1. rhombohedral MgNiO2 in R-3m, temperature: 300, grain: 20: r²SCAN+U share of the heat-carrying phonons' scattering that is by four-phonon collisions at 300 K by the Boltzmann equation in r2SCAN+U 6.0 %, free path beyond which half of the heat is carried at 300 K by the Boltzmann equation in r2SCAN+U 46.8 nm